{"formula": "As15 Au1 Ga15 I1", "sg": "Pm", "xc": "r2SCANh", "volume [A^3/atom]": 23.3}
{"formula": "Mo1 O8 Sr5", "sg": "Pnnm", "xc": "r²SCAN", "volume [A^3/atom]": 15.6}